Simulation summary

A Si atom (bonded to 3 O at 1.64 Å and 1 Si at 2.41 Å; 1.4 Å from the defect's centre; 2.6 Å into the amorphous SiO2 from the interface at the Si face (0001) of 4H-SiC) at an O vacancy (charge +2; 2.7 Å into the amorphous SiO2 from the interface at the Si face (0001) of 4H-SiC) in a stack of 4H-SiC/SiO2 heterostructure formed on the polar faces was studied in PBEsol ΔSCF on HSE06 geometries (remark: atoms' shifts narrowly missed their lab check; one small model of the interface; the frozen core made Si's shifts 12% too large in test molecules; includes this model's interface dipole), where its final-state shift ΔE_final(Si 2p) vs. the mean line inside defect-free 4H-SiC equals 0.96 eV.